Computed values

r2SCAN-D4//ωB97X-D3(BJ) run on gaseous MoH(CO)2⁺, triplet, cation of: dicarbonylhydridomolybdenum (remark: the singlet is spin-contaminated, so the true gap is probably about twice this; a ground state's spin is unsure) finished: singlet energy relative to the triplet (without ZPE) = 0.31 eV
ωB97M-V//ωB97X-D3(BJ) run on gaseous ZrBr⁺, triplet, cation of: zirconium monobromide (remark: the singlet is spin-contaminated, so the true gap is probably about twice this) finished: singlet energy relative to the triplet (without ZPE) = 0.16 eV
r2SCAN-D4//ωB97X-D3(BJ) run on gaseous Zr(MeCp)Me, name: methyl(methylcyclopentadienyl)zirconium (remark: the singlet is spin-contaminated, so the true gap is probably about twice this) finished: singlet energy relative to the triplet (without ZPE) = 0.15 eV
B2GP-PLYP-D3(BJ)//ωB97X-D3(BJ) run on gaseous Mo(O)H⁺, triplet, cation of: hydridooxomolybdenum (remark: the singlet is spin-contaminated, so the true gap may differ much) finished: singlet energy relative to the triplet (without ZPE) = 0.17 eV
PBE0-D3(BJ)//ωB97X-D3(BJ) run on gaseous Ni(OH)⁻, triplet, anion of: hydroxonickel (remark: the singlet is spin-contaminated, so the true gap is probably about twice this; a ground state's spin is unsure) finished: singlet energy relative to the triplet (without ZPE) = 0.27 eV
B2GP-PLYP-D3(BJ)//ωB97X-D3(BJ) run on gaseous MoOCl2, name: dichlorooxomolybdenum (remark: the singlet is spin-contaminated, so the true gap is probably about twice this) finished: singlet energy relative to the triplet (without ZPE) = 0.26 eV
PBE0-D3(BJ)//ωB97X-D3(BJ) run on gaseous IrCl(NH2)⁺, triplet, cation of: amidochloroiridium (remark: the singlet is spin-contaminated, so the true gap is probably about twice this) finished: singlet energy relative to the triplet (without ZPE) = 0.21 eV
ωB97M-V//ωB97X-D3(BJ) run on gaseous Mn(MeCp)(CO)2, name: dicarbonyl(methylcyclopentadienyl)manganese (remark: a ground state's spin is unsure) finished: singlet energy relative to the triplet (without ZPE) = 0.19 eV
ωB97M-V//ωB97X-D3(BJ) run on gaseous NiMe⁺, triplet, cation of: methylnickel (remark: the singlet is spin-contaminated, so the true gap is probably about twice this) finished: singlet energy relative to the triplet (without ZPE) = 0.38 eV
PBE0-D3(BJ)//ωB97X-D3(BJ) run on gaseous Mo(NH2)3⁻, triplet, anion of: triamidomolybdenum (remark: the singlet is spin-contaminated, so the true gap is probably about twice this) finished: singlet energy relative to the triplet (without ZPE) = 0.50 eV
r2SCAN-D4//ωB97X-D3(BJ) run on gaseous SBr⁺, triplet, cation of: sulfur monobromide (remark: the singlet is spin-contaminated, so the true gap is probably about twice this) finished: singlet energy relative to the triplet (without ZPE) = 0.30 eV
B2GP-PLYP-D3(BJ)//ωB97X-D3(BJ) run on gaseous In(NMe3)⁻, triplet, anion of: (trimethylamine)indium (remark: the singlet is spin-contaminated, so the true gap is probably about twice this; more diffuse functions might bind the anion more; the ion is at best metastable) finished: singlet energy relative to the triplet (without ZPE) = 0.12 eV
PBE0-D3(BJ)//ωB97X-D3(BJ) run on gaseous RuCl2Br⁺, triplet, cation of: bromodichlororuthenium (remark: the singlet is spin-contaminated, so the true gap is probably about twice this; a ground state's spin is unsure) finished: singlet energy relative to the triplet (without ZPE) = 0.36 eV
PBE0-D3(BJ)//ωB97X-D3(BJ) run on gaseous ZrClBr2⁻, triplet, anion of: dibromochlorozirconium (remark: the singlet is spin-contaminated, so the true gap may differ much; a ground state's spin is unsure) finished: singlet energy relative to the triplet (without ZPE) = 0.10 eV
PBE0-D3(BJ)//ωB97X-D3(BJ) run on gaseous Mo(NtBu)2H⁻, triplet, anion of: bis(tert-butylimido)hydridomolybdenum (remark: the singlet is spin-contaminated, so the true gap may differ much; a ground state's spin is unsure) finished: singlet energy relative to the triplet (without ZPE) = 0.18 eV
PBE0-D3(BJ)//ωB97X-D3(BJ) run on gaseous MoCpMe, name: (cyclopentadienyl)(methyl)molybdenum (remark: the singlet is spin-contaminated, so the true gap is probably about twice this) finished: singlet energy relative to the triplet (without ZPE) = 0.24 eV
B2GP-PLYP-D3(BJ)//ωB97X-D3(BJ) run on gaseous Te(SiH3)⁺, triplet, cation of: (silyl)tellurium (remark: the singlet is spin-contaminated, so the true gap is probably about twice this) finished: singlet energy relative to the triplet (without ZPE) = 0.38 eV
ωB97M-V//ωB97X-D3(BJ) run on gaseous Ti(NEtMe)⁻, triplet, anion of: (ethylmethylamido)titanium (remark: the singlet is spin-contaminated, so the true gap is probably about twice this) finished: singlet energy relative to the triplet (without ZPE) = 0.42 eV
r2SCAN-D4//ωB97X-D3(BJ) run on gaseous Co(acac)2⁻, triplet, anion of: bis(acetylacetonato)cobalt (remark: the singlet is spin-contaminated, so the true gap may differ much; a ground state's spin is unsure) finished: singlet energy relative to the triplet (without ZPE) = -0.01 eV
ωB97M-V//ωB97X-D3(BJ) run on gaseous TiS, name: titanium monosulfide (remark: the singlet is spin-contaminated, so the true gap is probably about twice this) finished: singlet energy relative to the triplet (without ZPE) = 0.30 eV
PBE0-D3(BJ)//ωB97X-D3(BJ) run on gaseous Si(SiCl3)⁻, triplet, anion of: (trichlorosilyl)silicon (remark: the singlet is spin-contaminated, so the true gap is probably about twice this) finished: singlet energy relative to the triplet (without ZPE) = 0.22 eV
PBE0-D3(BJ)//ωB97X-D3(BJ) run on gaseous RhF2⁺, triplet, cation of: rhodium difluoride (remark: the singlet is spin-contaminated, so the true gap is probably about twice this) finished: singlet energy relative to the triplet (without ZPE) = 0.34 eV
PBE0-D3(BJ)//ωB97X-D3(BJ) run on gaseous Ti(OEt)⁺, triplet, cation of: ethoxotitanium (remark: the singlet is spin-contaminated, so the true gap is probably about twice this) finished: singlet energy relative to the triplet (without ZPE) = 0.42 eV
B2GP-PLYP-D3(BJ)//ωB97X-D3(BJ) run on gaseous Hf(MeCp)2, name: bis(methylcyclopentadienyl)hafnium (remark: the singlet is spin-contaminated, so the true gap is probably about twice this; a ground state's spin is unsure) finished: singlet energy relative to the triplet (without ZPE) = 0.03 eV
B2GP-PLYP-D3(BJ)//ωB97X-D3(BJ) run on gaseous ReOF3, name: trifluorooxorhenium (remark: the singlet is spin-contaminated, so the true gap may differ much) finished: singlet energy relative to the triplet (without ZPE) = 0.20 eV
ωB97M-V//ωB97X-D3(BJ) run on gaseous RhHF2, name: difluorohydridorhodium (remark: the singlet is spin-contaminated, so the true gap is probably about twice this) finished: singlet energy relative to the triplet (without ZPE) = 0.33 eV
B2GP-PLYP-D3(BJ)//ωB97X-D3(BJ) run on gaseous Ti(OtBu)2, name: bis(tert-butoxo)titanium (remark: the singlet is spin-contaminated, so the true gap is probably about twice this) finished: singlet energy relative to the triplet (without ZPE) = 0.38 eV
ωB97M-V//ωB97X-D3(BJ) run on gaseous VO(NH2)2⁻, triplet, anion of: diamidooxovanadium (remark: the singlet is spin-contaminated, so the true gap may differ much) finished: singlet energy relative to the triplet (without ZPE) = 0.25 eV
ωB97M-V//ωB97X-D3(BJ) run on gaseous W(O)Me⁺, triplet, cation of: methyloxotungsten (remark: the singlet is spin-contaminated, so the true gap is probably about twice this) finished: singlet energy relative to the triplet (without ZPE) = 0.29 eV
PBE0-D3(BJ)//ωB97X-D3(BJ) run on gaseous TeMe⁺, triplet, cation of: methyltellurium (remark: the singlet is spin-contaminated, so the true gap is probably about twice this) finished: singlet energy relative to the triplet (without ZPE) = 0.36 eV
ωB97M-V//ωB97X-D3(BJ) run on gaseous WFCl, name: chlorofluorotungsten (remark: the singlet is spin-contaminated, so the true gap is probably about twice this; a ground state's spin is unsure) finished: singlet energy relative to the triplet (without ZPE) = 0.35 eV
B2GP-PLYP-D3(BJ)//ωB97X-D3(BJ) run on gaseous TaOI, name: iodooxotantalum (remark: the singlet is spin-contaminated, so the true gap may differ much; a ground state's spin is unsure) finished: singlet energy relative to the triplet (without ZPE) = 0.06 eV